DFT results

When Zn5SeS4 (space group No. 156) is calculated with HSE06 hybrid DFT, the electronic permittivity is 5.28, the refractive index is 2.30, the birefringence is 0.020, the reflectance below the gap is 0.155 and the electronic polarisability is 28.3 Å³ per formula unit.